{"compound": "amorphous-phase InGaZnO4", "system": "Zn atom (neighbours O at 1.92, 1.99, 2.05 and 2.06 Å; nearest metal Ga at 2.76 Å; 2.27 Å from the defect) at interstitial H (charge +1; as a hydroxyl; nearest metals Zn at 2.3 Å, Zn at 2.3 Å, Zn at 2.5 Å, In at 2.6 Å and Ga at 2.9 Å)", "method": "DFT (r2SCAN)", "remark": "such values missed their lab check; a learned potential made the glass", "quadrupole coupling C_Q of ⁶⁷Zn [MHz]": 22.0, "field-gradient asymmetry η": 0.55}